Simulation summary

VW7 (space group P4/mmm) by r²SCAN => density of states within about 0.4 eV of the Fermi level 0.386 states/eV per atom
Pb2CdSTe2 (space group P-3m1) by r²SCAN => energy of formation -0.52 eV per atom